{"compound": "hydroxylated m-HfO2(-111) with terminal and bridging OH coverages of 2.3 and 2.3 nm⁻²", "system": "surface Hf atom (bonded to 6 O, and to O of the adsorbate; 1.6 Å below the adsorbate-free surface's top heavy atom) beside the adsorbed product of the step O-H* + VOCl3 → O-VOCl2* + HCl, areal coverage of 0.76 per square nanometer", "method": "PBEsol ΔSCF on r2SCAN+rVV10 geometries", "remark": "its lab check passed, but had no case like this; its calibration, in a metal, may not carry over; the product may have lower forms; less sure for a transition metal in a compound", "core-level Hf 4f7/2 binding energy (from the vacuum level of the adsorbate-free surface, calibrated to one measured line) [eV]": 21.08}